* IrCo2Al3 (P4/mmm): DFT-PBEsol lattice parameter a 2.894 angstrom, cell parameter along the c axis 8.601 angstrom